{"compound": "BaMgScF7(1 0 0) surface", "space_group": "#14", "method": "r2SCAN+U", "specific surface energy [J m⁻²]": 0.51}
{"compound": "TiFe14Al", "space_group": "Cmmm", "system": "(110) surface", "method": "r2SCAN meta-GGA", "specific surface energy [J m⁻²]": 2.51}
{"compound": "Cs3SCl", "space_group": "Pnma", "system": "(101) surface", "method": "r2SCAN meta-GGA", "specific surface energy [J m⁻²]": 0.16}
{"compound": "Sc3GaS", "space_group": "Pnma", "system": "(102) surface", "method": "r2SCAN meta-GGA", "specific surface energy [J m⁻²]": 1.20}
{"compound": "CaAs2(3 1 0) surface", "space_group": "#98", "method": "r2SCAN meta-GGA", "remark": "perhaps lowered by a distortion", "specific surface energy [J m⁻²]": 0.33}
{"compound": "Ba2S", "space_group": "P4/nmm", "system": "(110) surface", "method": "r2SCAN meta-GGA", "specific surface energy [J m⁻²]": 0.33}
{"compound": "MnGeO3", "space_group": "C2/c", "system": "(130) surface", "method": "r2SCAN+U", "specific surface energy [J m⁻²]": 0.85}
{"compound": "ScPtZn", "space_group": "Cmcm", "system": "(010) surface", "method": "r2SCAN meta-GGA", "specific surface energy [J m⁻²]": 1.44}
{"compound": "AgAlS2(10-11) surface", "space_group": "#156", "method": "r2SCAN+rVV10", "specific surface energy [J m⁻²]": 0.52}
{"compound": "Mg8ZnN6", "space_group": "P63/mcm", "system": "(21-30) surface", "method": "r2SCAN meta-GGA", "specific surface energy [J m⁻²]": 1.53}
{"compound": "HgIn6Te4", "space_group": "P-1", "system": "(001) surface", "method": "r2SCAN+rVV10", "specific surface energy [J m⁻²]": 0.37}
{"compound": "HfMoO4(2 0 -1) surface", "space_group": "#12", "method": "DFT (PBEsol)", "specific surface energy [J m⁻²]": 0.94}
{"compound": "ordered ZnTe0.8S0.2(10-10) surface", "space_group": "#156", "method": "r2SCAN+rVV10", "specific surface energy [J m⁻²]": 0.36}
{"compound": "Tl8S3Cl2(1 1 1) surface", "space_group": "#12", "method": "r2SCAN+rVV10", "remark": "perhaps lowered by a distortion", "specific surface energy [J m⁻²]": 0.27}
{"compound": "Y2O2Se(01-11) surface", "space_group": "#164", "method": "r2SCAN meta-GGA", "specific surface energy [J m⁻²]": 0.70}
{"compound": "Cd3In2Se6(11-20) surface", "space_group": "#146", "method": "r2SCAN+rVV10", "specific surface energy [J m⁻²]": 0.46}